Computed values

Q: What does r²SCAN+rVV10 give for TiBr4 adsorbate on a clean NiAl(110) substrate (molecular adsorption, coverage 1.08 nm⁻²)?
A: The energy cost of deforming the surface to its adsorbed geometry is 0.18 eV, the distortion energy of the adsorbate, E_dist,ads is 2.94 eV, the E_int between the deformed adsorbate and surface is -5.00 eV, the nonlocal correlation contribution to the adsorption energy (dispersion) is -0.68 eV, the change in zero-point vibrational energy on adsorption is 0.00 eV and the highest harmonic vibrational frequency of the adsorbate is 311 cm⁻¹.

Task: estimate the r²SCAN+rVV10//rev-vdW-DF2 result for the conversion of the adsorbates Al(N(CH3)2)2 and CuCl into the adsorbates Al(N(CH3)2)2Cl and Cu on θ-CuAl2(001) terminated by aluminum (remark: the same calculation in rev-vdW-DF2 missed its lab check; the barrier may be too low, as DFT didn't follow the whole path).
Answer: activation energy E_a (reference: reactants adsorbed separately) 0.63 eV

Q: What does PBEsol on HSE06 geometries give for a N dopant on an O site next to H in an interstitial position in rutile O2Sn (charge +1, spin 1/2, about Cs symmetry, nucleus: O with 3 Sn at 2.06 to 2.07 Å, 2.93 Å from the atom with the most spin, mean of 2 alike) (remark: a lower, rearranged state exists)?
A: The a_iso(¹⁷O) is -0.09 MHz, the axial component of the ¹⁷O hyperfine tensor, (A∥ − A_iso)/2 is -2.83 MHz, the ¹⁷O quadrupole coupling constant is 6.18 MHz and the site spin magnetisation (Voronoi-cell integration) is 0.014 electrons.

Task: estimate the PBEsol result for monoclinic P21/c ZrO2 with 3.12% cation-site Zn doping and 1.56% of O sites vacant for charge compensation (relaxed lattice parameters and positions (zero stress), one Zr31ZnO63 SQS, no configurational averaging).
Answer: mean static k value at fixed strain 20.5, smallest eigenvalue of the static ε_r tensor at zero strain change 17.0, intermediate principal static dielectric constant (strain-clamped) 21.4 and largest principal static dielectric constant at fixed strain 23.0

Task: estimate the transition-state theory on rev-vdW-DF2//r²SCAN+rVV10 result for the reaction HfCp(NMe2)3 → Hf(C5H5)(NMe2)2* + NMe2* (HfCp(NMe2)3 = (cyclopentadienyl)tris(dimethylamido)hafnium) at a full inhibitor layer of pivalic acid (bound by tBuCOOH → C5H9O2* + ½ H2; 3.4 per nm²) on clean Cu(111) surface (surface cell area 1.48 nm², p = 10 Pa) (remark: not checked against measurements; a structure isn't fully relaxed; from a constrained structure, not a true saddle; the final products' energy is unknown; the inhibitors move aside, over an unknown barrier; with estimated vibrations).
Answer: log10 of the net rate per site in s⁻¹ at 150 °C, for this reaction in the absence of competing ones -45.5, log10 of the net rate per site in s⁻¹ at 250 °C, for this reaction in the absence of competing ones -37.9 and log10 of the net rate per site in s⁻¹ at 350 °C, for this reaction in the absence of competing ones -32.7

Q: What does r²SCAN+rVV10 give for the reaction [C6H5N]H* + Hf(NEtMe)4 → [C6H5N]Hf(NEtMe)3* + HNEtMe (Hf(NEtMe)4 = tetrakis(ethylmethylamido)hafnium) at a full inhibitor layer of aniline (bound by aniline → C6H6N* + ½ H2; 1.9 per nm²) on bare Ru(0001) (1.57 nm² cell)?
A: The shorter reacting H-N distance at the transition state is 1.31 Å, the max of the two reacting H-N distances at the TS is 1.33 Å, the shorter reacting Hf-N distance at the transition state is 2.29 Å and the max of the two reacting Hf-N distances at the TS is 2.39 Å.

Q: What does HSE06 on r²SCAN geometries give for a Ga atom (neighbours O at 1.80, 1.82 and 1.83 Å; nearest metal Ga at 3.06 Å; 1.78 Å from the defect) at an O vacancy (charge +1; the missing O was bonded to 3 Ga; nearest metals Ga at 1.8 Å, Ga at 2.0 Å, Ga at 2.1 Å, Zn at 3.3 Å and Zn at 3.6 Å) in gallium zinc oxide (amorphous, 1 Ga per 1 Zn) (remark: not checked against measurements; a learned potential made the glass; this method's Ga and In couplings were 30 to 70% too small in two measured radicals; the isotropic part lacks core polarization; this form is never the stable one in HSE06)?
A: The isotropic hyperfine coupling a_iso of gallium-69 is 218 MHz, the smallest-magnitude ⁶⁹Ga A-tensor principal value is 192 MHz, the intermediate-magnitude principal component of the gallium-69 hyperfine interaction is 194 MHz and the largest-magnitude ⁶⁹Ga A-tensor principal component is 267 MHz.

Task: estimate the r²SCAN ΔSCF on r²SCAN+rVV10 geometries result for a Si atom (bonded to N and 3 C) of intact adsorbed SiMe3(NMe2) on F-terminated m-HfO2(-111) (18.3 F nm⁻²) (surface concentration Γ = 0.76 nm⁻²) (remark: not checked against measurements; the surface is metastable, as it has a lower form; a bond of the surface opens).
Answer: Si 2p3/2 core-level shift relative to Si bonded to N and 3 C in gas-phase SiMe3(NMe2) 2.23 eV, initial-state part of the Si 2p3/2 shift (relative to Si bonded to N and 3 C in gaseous SiMe3(NMe2)) 3.06 eV and final-state (screening) part of the Si 2p3/2 shift (relative to Si bonded to N and 3 C in gaseous SiMe3(NMe2)) -0.83 eV

Q: What does r2SCAN give for an H atom (of a hydroxyl; nearest O at 0.975 and 1.89 Å; its O has In at 2.18 Å (which has 5 O), In at 2.26 Å (4 O)) at interstitial H (charge -1; as a hydroxyl; nearest metals Ga at 2.4 Å, In at 2.5 Å, Zn at 2.6 Å, In at 2.6 Å and Ga at 3.5 Å) in amorphous InGaZnO4 cooled from the melt at 3 K/ps (remark: such values missed their lab check, which had only other elements; a learned potential made the glass; metals trap two of the electrons, and in HSE06 such forms are almost never as stable as charge +1; includes a lasting rearrangement of the glass)?
A: The C_Q (e²qQ/h) of ²H is 0.261 MHz and the electric field gradient asymmetry parameter is 0.09.

Q: What does transition-state theory on r²SCAN+rVV10 give for the etch step (*O)3SiF + H2S(g) → (*O)2SiF(SH) + *OH (H2S breaking the Si-O back bond) on OH-terminated SiO2(101) (α-cristobalite, single silanols, 4.9 OH nm⁻²) (in-plane cell area of 1.63 nm²) (remark: this method missed its lab check on barriers)?
A: The common logarithm of the rate in s⁻¹ per empty site for crossing the barrier from the gas at 1 Torr and 25 °C is -23.0, the common logarithm of the rate in s⁻¹ per empty site for crossing the barrier from the gas at 1 Torr and 250 °C is -12.3, the common logarithm of the rate in s⁻¹ per empty site for crossing the barrier from the gas at 1 Torr and 600 °C is -6.5, the base-10 logarithm of the first-order rate constant in s⁻¹ for reaction of the adsorbed reactant at 25 °C is -20.3, the base-10 logarithm of the first-order rate constant in s⁻¹ for reaction of the adsorbed reactant at 250 °C is -6.6 and the base-10 logarithm of the first-order rate constant in s⁻¹ for reaction of the adsorbed reactant at 600 °C is 0.6.

Q: What does rev-vdW-DF2 give for the bond scission of adsorbed CH3C(CH)O that gives CH3C(C)O* and H* on cobalt (0001) (remark: not checked against measurements)?
A: The reaction energy E_rxn, non-interacting separate adsorbates is 0.13 eV.

Q: What does r2SCAN give for an O atom (bonded to 4 Zn; 3.54 Å from the defect) at an O vacancy holding one H (charge -1; as H on metal; the missing O was bonded to 2 In and 2 Zn; nearest metals Zn at 1.9 Å, Zn at 2.0 Å, In at 2.2 Å, In at 2.4 Å and Zn at 3.3 Å) in amorphous In-Zn oxide (In:Zn = 1:2) (remark: such values missed their lab check; a learned potential made the glass; it may ionize in a larger cell; metals trap two of the electrons, and in HSE06 such forms are almost never as stable as charge +1)?
A: The ¹⁷O NMR quadrupolar coupling parameter C_Q is 1.60 MHz and the electric field gradient asymmetry parameter is 0.71.

Task: estimate the HSE06 on r²SCAN geometries result for an O atom (bonded to 2 Ga and 1 Zn at 1.88 to 1.98 Å) in amorphous In-Ga-Zn oxide (In:Ga:Zn = 1:3:2) (defect-free, quenched sample 3) (remark: such values missed their lab check; a learned potential made the glass).
Answer: ¹⁷O NMR quadrupolar coupling parameter C_Q 4.07 MHz

Q: What does r²SCAN-D4/SMD//B3LYP-D4 give for the aqueous cleavage of the Si-O bond of SiF3-OSi(CH3)3 (a cluster model of a silylated oxide or low-k film) by acid hydrolysis with H3O⁺ (microsolvated by 3 extra waters, 1 mol/L etchant, associative route) (remark: this method missed its lab check)?
A: The largest free energy barrier at 25 °C measured from the reactants or any preceding minimum is 70.5 kJ mol⁻¹ and the common logarithm of the transition-state theory (TST) rate per bond per second in 1 molar etchant at 25 °C is 0.4.

Q: What does r²SCAN+rVV10 give for TaF5/Si(100)-p(2×2), clean surface with buckled dimers (molecular adsorption, coverage 0.85 nm⁻²) (remark: partly dissociated, with a bond stretched by over 18%)?
A: The energy cost of deforming the surface to its adsorbed geometry is 0.29 eV, the distortion energy of the adsorbate, E_dist,ads is 2.60 eV, the E_int between the deformed adsorbate and surface is -4.69 eV, the nonlocal correlation contribution to the adsorption energy (dispersion) is -0.25 eV, the change in zero-point vibrational energy on adsorption is 0.01 eV and the highest harmonic vibrational frequency of the adsorbate is 728 cm⁻¹.

Task: estimate the transition-state theory on r²SCAN+rVV10 (no better than guessing on published processes) result for the initial uptake of bis(ethylcyclopentadienyl)ruthenium after the inhibitor (dimethylamino)trimethylsilane (100 Pa; a full layer wherever it stays) on bare Co(0001) vs. methylated amorphous SiO2 standing in for SiOCH, σ(Si-CH3) = 2.8 nm⁻², σ(OH) = 1.4 nm⁻² (under 10 Pa of precursor) (remark: this method missed its lab check on sticking probabilities; first steps on ideal surfaces, not a film's selectivity; one patch of a glass that a learned potential made; the slab may have a lower form; this approach missed its lab check on selectivity; uptake on Co(0001) may be too high).
Answer: log10 of the relative uptake rate on Co(0001) versus SiOCH at 150 °C 20.4, log10 of the relative uptake rate on Co(0001) versus SiOCH at 250 °C 15.4 and log10 of the relative uptake rate on Co(0001) versus SiOCH at 350 °C 12.3

Task: estimate the ωB97X-D3(BJ) result for gaseous TiCpMe (name: (cyclopentadienyl)(methyl)titanium).
Answer: Hirshfeld charge q(Ti) 0.36 e, sum of Hirshfeld atomic charges over the C5H5 ligand -0.08 e, sum of Hirshfeld atomic charges over the CH3 ligand -0.28 e, spin population (Hirshfeld) of the titanium atom 1.83, Hirshfeld spin population on the Cp ligand 0.15 and net Hirshfeld spin population (α − β) on Me 0.02

Q: What does ωB97M(2)//PBE0-D3(BJ) give for the gas-phase reaction CH3CH2CH2CH2CH3 → CH3CH2CH2 + C2H5?
A: The heat of reaction, ΔH, at 298 K is 374.9 kJ mol⁻¹.

Task: estimate the r2SCAN result for La on Al's site in zinc-blende AlAs [F-43m].
Answer: shortest La–As separation, defect charge +1 2.75 Å, off-centre displacement of the La atom at charge +1 0.95 Å, shortest La–As separation, defect charge 0 2.77 Å and off-centre displacement of the La atom at charge 0 0.94 Å

Task: estimate the rev-vdW-DF2 result for the reaction SiF2N(CH3)2* → N(CH3)2* + SiF2* on Ru/Si-terminated CsCl-type RuSi(110) (remark: not checked against measurements).
Answer: reaction energy E_rxn, non-interacting separate adsorbates 0.87 eV

Q: What does r2SCAN give for an O atom (of a hydroxyl; neighbours In at 2.22 Å (which has 5 O), In at 2.28 Å (6 O), In at 2.42 Å (5 O); H at 0.973 Å; 0.97 Å from the defect) at interstitial H (charge +1; as a hydroxyl; nearest metals In at 2.6 Å, In at 2.8 Å, In at 2.9 Å, In at 3.0 Å and Ga at 3.1 Å) in amorphous mixed oxide of indium, gallium and zinc in the atomic proportions 2:2:1 (remark: such values missed their lab check; a learned potential made the glass)?
A: The ¹⁷O NMR quadrupolar coupling parameter C_Q is -5.66 MHz and the electric field gradient asymmetry parameter is 0.52.

Q: What does LAK on r²SCAN geometries give for an In atom (neighbours O at 2.07, 2.07, 2.09 and 2.13 Å; H at 2.28 Å; nearest metal Zn at 3.22 Å; 2.28 Å from the defect) at interstitial H (charge 0; as H on metal; nearest metals Zn at 1.7 Å, In at 2.3 Å, In at 2.5 Å, In at 3.1 Å and Zn at 3.2 Å) in amorphous In-Ga-Zn oxide (In:Ga:Zn = 5:1:6) (remark: a learned potential made the glass; the structure isn't a minimum in HSE06; this form is never the stable one in HSE06)?
A: The s-projected atomic spin population (PAW sphere) is -0.006 electrons, the α minus β p-electron population in the atom's PAW sphere is -0.003 electrons and the d-projected spin population within the atomic PAW sphere is 0.007 electrons.

Q: What does ωB97M-V//ωB97X-D3(BJ) give for the gas-phase dissociation IrCl2(OH)⁺ → IrCl2 + OH⁺ (remark: not checked against measurements)?
A: The reaction energy for dissociation at 0 K is 6.21 eV.

Q: What does ωB97M(2)//PBE0-D3(BJ) give for the gas-phase reaction MoOCl4 + NH3 → MoOCl3(NH2) + HCl (remark: not checked against measurements)?
A: The ΔrH(298 K) is 18.9 kJ mol⁻¹.

Task: estimate the rev-vdW-DF2 result for ethylcyclopentadienyl on the Mo(110) surface (A = 1.12 nm²) (remark: not checked against measurements).
Answer: average formation energy per adsorbate with respect to CH4 and H2 gases, 0.9 adsorbates/nm² 4.51 eV, average formation energy per adsorbate with respect to CH4 and H2 gases, 1.8 adsorbates/nm² 4.60 eV, average formation energy per adsorbate with respect to CH4 and H2 gases, 2.7 adsorbates/nm² 4.68 eV and average formation energy per adsorbate with respect to CH4 and H2 gases, 3.6 adsorbates/nm² 5.02 eV

Task: estimate the r²SCAN on PBEsol geometries result for amorphous Sc80Al20 (melt-quenched) (remark: a learned potential made the glass).
Answer: approximate Sc contribution to the projected density of states at the Fermi level 98 % and approximate Al contribution to the projected density of states at the Fermi level 2 %

Task: estimate the r2SCAN result for a Zn atom (bonded to 4 O; 3.73 Å from the defect) at interstitial H (charge -1; as a hydroxyl; nearest metals Zn at 2.2 Å, Zn at 2.3 Å, In at 2.5 Å, In at 2.6 Å and In at 2.6 Å) in amorphous In-Zn oxide (In:Zn = 1:3) (remark: not checked against measurements; a learned potential made the glass; it may ionize in a larger cell; metals trap two of the electrons, and in HSE06 such forms are almost never as stable as charge +1; includes a lasting rearrangement of the glass; without the cell's charged background, about 0.2 eV higher per unit of positive charge; with the core hole its sign may differ).
Answer: Zn 1s binding energy shift in the initial-state approximation, relative to the Zn mean in the pristine film 0.04 eV and Zn 1s BE shift (initial state only, same atom, defective minus pristine) -0.14 eV

Task: estimate the PBEsol result for wurtzite-type ZnO with sodium substituted on 8.33% and yttrium on 8.33% of the cation sites (relaxed lattice parameters and positions (zero stress), one Zn40Na4Y4O48 SQS, no configurational averaging) (remark: not checked against measurements).
Answer: piezoelectrically stiffened longitudinal sound velocity along the c axis 5.73 km/s

Task: estimate the LDA on rescaled PBEsol geometries result for the (3 3 -1) facet of AlRu [Pm-3m, #221] (miscut from (110), not reconstructed, energetically preferred edge in PBEsol at the middle of the chemical potential range, most undercoordinated atom aluminum with 7 neighbors, 0.5 Al atoms per period above the bulk-plus-terrace count) (remark: not checked against measurements).
Answer: surface energy σ (chemical potentials midway between the pure elements' limits) 2.61 J/m^2

Task: estimate the RPBE//rev-vdW-DF2 result for HI adsorbed on Si-terminated NiSi2(111) (remark: the same calculation in rev-vdW-DF2 missed its lab check; some starts fell apart, so it may be short-lived).
Answer: adsorption energy, with more negative values meaning stronger binding 0.07 eV

Q: What does r²SCAN-D4//ωB97X-D3(BJ) give for the gas-phase dissociative ionization e⁻ + GeMe3(OCH2CF3) → GeMe3⁺ + OCH2CF3 + 2 e⁻ (remark: not checked against measurements)?
A: The 0 K thermochemical limit for the reaction is 10.29 eV.

Q: What does DD-PBE0 give for the N_O defect in a-In-Ga-Zn-O with a cation ratio of In:Ga:Zn = 2:1:1 (O site, d(Ga–O) = 1.86, 1.90 Å and d(In–O) = 2.05 Å in the defect-free cell) (remark: a learned potential made the glass; not checked against measurements, and a related check on crystals missed; a single hole may be bound too weakly; one site in one model)?
A: The (+1/0) charge transition level below the CBM is 1.54 eV, the (0/-1) charge transition level below the CBM is 0.59 eV, the (+1/0) charge transition level above the VBM is 1.79 eV and the (0/-1) charge transition level above the VBM is 2.74 eV.